Computed values

4H polytype of SiC (P6₃mc) with magnesium substituted for 6.25% of its silicon atoms (3.0×10²¹ dopants per cm³), ordered neutral k-site dopants, 4 C neighbors, undoped-host lattice (r2SCAN), site sym. 3m, w/o SOC / r²SCAN (remark: not checked against measurements; another form is close in energy, and other methods may prefer it; the valence band edge is ill-defined) / computed mean energy of the lowest minority-spin impurity band in the gap above the valence band edge 0.66 eV / computed lower edge of the lowest minority-spin in-gap impurity band relative to the VBM 0.28 eV / computed top of the lowest minority-spin impurity-derived gap band above Ev 1.56 eV / filling of the lowest minority-spin impurity-derived band between the VBM and CBM 1.0 % / Mg site-projected fraction of the lowest minority-channel impurity band in the gap 9 % / percentage of the lowest-energy minority-spin dopant-induced gap band residing on atoms next to magnesium 61 %